First-principles data

With optB88-vdW//rev-vdW-DF2, we obtain for the (10-10) surface of Ti5Si3 (pentatitanium trisilicide) (#193) (outer planes as cut: Ti2/Ti2Si2/Ti2/Ti2 at depths of 0.0/1.6/3.2/3.8 Å) (remark: not checked against measurements) an E_surf (at mid-range chemical potentials) of 2.72 J/m2.
With rev-vdW-DF2, we obtain for gaseous Sc(C8H17N2)3 (C8H17N2 has SMILES CC[N-]C(C)=NC(C)(C)C) (from the crystal with space group P21/c, 4 formula units per primitive cell, hypothetical packing copied from the Gd analogue) a total dipole moment μ_tot of 0.76 D and an average Sc-N bond distance of 2.211 angstrom.